DFT results

formula, symmetry, system, method, remark, result
tetragonal BaBrCu2P, #107, -, PBE+D4, doubtful: it includes the strain energy of another functional's geometry, formation energy from the elements -0.7 eV/atom
fluorite-type PtAl2, Fm-3m, -2% biaxial strain in the (001) plane, PET-OMAD-S (machine-learned potential), without LO-TO splitting, highest optical phonon frequency at Γ 317 cm-1
titanium nitride TiN, -, "(001) plane strained biaxially by -4.5%, remaining dimensions unchanged", revPBE, -, lowest Γ-point phonon frequency excluding acoustic modes (imaginary reported as negative) 486.2 cm-1
manganese bismuth selenide MnBi2Se4, -, freestanding sheet, PBEsol, -, electron affinity (EA) 4.6 eV
trigonal AlGa2PSb2, #156, -, PET-OMat-S (machine-learned potential), -, C44 27.49 GPa
monoclinic Al2Ga4P3Sb3, #6, -, PBEsol, -, formation energy from the elements -0.2 eV/atom
rhombohedral indium gallium oxide InGaO3, #155, -, MACE-MPA-0 (machine-learned potential), -, compression modulus 173 GPa
rhombohedral GeSSnTe, #160, biaxially strained by -2.4% in the (0001) plane, CHGNet 0.3.0 (machine-learned potential), without LO-TO splitting, highest optical phonon frequency at Γ 161 cm-1